Simulation summary

Compound; Space group; Case; Theory; Remark; Isotropic ²⁷Al hyperfine coupling a [MHz]; Axial ²⁷Al hyperfine coupling b (A∥ = a + 2b) [MHz]
wurtzite AlN; -; Y substituting for Al adjacent to C substituting for N, charge 0, spin 1/2, about C3v symmetry, nucleus: Al with 4 N at 1.88 to 1.89 Å, 4.19 Å from the atom with the most spin, mean of 6 alike; PBEsol on HSE06 geometries; the isotropic part lacks core polarization; 1.14; 0.62
α-Al2O3; R-3c, rhombohedral; Zn substituting for Al adjacent to Y substituting for Al, charge 0, spin 1/2, about C1 symmetry, nucleus: Al with 6 O at 1.82 to 1.98 Å, 1.98 Å from the atom with the most spin; HSE; the isotropic part lacks core polarization; -13.2; 0.66